1. Ti2Sc2Mg2O9 [P-3c1]: HSE06 formation enthalpy -3.26 eV atom⁻¹
2. In3Sb2 [P-3m1]: r2SCAN+rVV10 formation enthalpy 0.07 eV atom⁻¹
3. Zr16Mg7Sc8Ba2C19 [R-3m]: r²SCAN formation enthalpy -0.73 eV atom⁻¹
4. PaThSe4 [P2/m], no spin: r2SCAN+D4 formation enthalpy -1.68 eV atom⁻¹
5. BaLiP [P4/nmm]: HSE06 formation enthalpy -1.05 eV atom⁻¹
6. AsSeCl [P2_1/c]: r2SCAN+rVV10 formation enthalpy -0.45 eV atom⁻¹
7. Hf3TiO18As4 [Cm]: r²SCAN formation enthalpy -2.43 eV atom⁻¹
8. Ti19N20 [P4/mmm]: r²SCAN formation enthalpy -1.86 eV atom⁻¹
9. TiTa2B6 [P6/mmm]: r²SCAN formation enthalpy -0.85 eV atom⁻¹
10. LiAl(CO3)2 [R-3]: r2SCAN+rVV10 formation enthalpy -2.15 eV atom⁻¹
11. PbLa7GaAl7O24 [P1]: HSEsol formation enthalpy -3.27 eV atom⁻¹
12. CaMg2PN [Imma]: r²SCAN formation enthalpy -1.00 eV atom⁻¹
13. Li3Ba2AgTe4 [P-3m1]: r2SCAN+rVV10 formation enthalpy -1.37 eV atom⁻¹
14. Nb12TiIn2O33 [Cmmm]: r²SCAN formation enthalpy -2.77 eV atom⁻¹
15. Zr2Si3Se [Cmcm]: r²SCAN formation enthalpy -0.93 eV atom⁻¹
16. CdPb2S3 [P-3m1]: r2SCAN+rVV10 formation enthalpy -0.68 eV atom⁻¹
17. TiMg6O8 [C2]: HSE06 formation enthalpy -2.88 eV atom⁻¹
18. WNb3Se8 [P6_3/mmc]: vdW-DF-cx formation enthalpy -0.80 eV atom⁻¹
19. TiCd14Se16 [Pma2]: r2SCAN+rVV10 formation enthalpy -0.74 eV atom⁻¹
20. Sr2OF2 [P-3m1]: r²SCAN formation enthalpy -3.68 eV atom⁻¹
21. Ni4MnPr [F-43m]: r²SCAN formation enthalpy -0.20 eV atom⁻¹
22. Bi4Zn2Nb3Hf5Cs [Pmm2]: r2SCAN+rVV10 formation enthalpy -0.15 eV atom⁻¹
23. ZnHfZrN3 [R3m]: r²SCAN formation enthalpy -1.39 eV atom⁻¹
24. Be4BPS4 [Pmn21]: r²SCAN formation enthalpy -1.00 eV atom⁻¹